DFT results

[r2SCAN+rVV10 on rev-vdW-DF2 geometries] pristine m-ZrO₂(001), ordered monolayer of C6H6O (R-OH → RO* + H*, R = phenyl, H* on a surface anion), coverage 2.48 molecules nm⁻², 2 per surface cell (remark: not checked against measurements; the surface may rebuild to a lower form): reaction energy per molecule (from the uncoated surface and the gas, negative if favourable) = -2.37 eV
[BEEF-vdW on rev-vdW-DF2 geometries] unmodified silver (111), ordered monolayer of the sulfonic acid C12H26O3S (R-SO3H → RSO3* + ½ H2, R = dodecyl), coverage 3.97 molecules nm⁻², 2 per surface cell (remark: not checked against measurements): reaction energy per molecule (from the uncoated surface and the gas, negative if favourable) = -1.35 eV, work function of the uncoated surface = 4.67 eV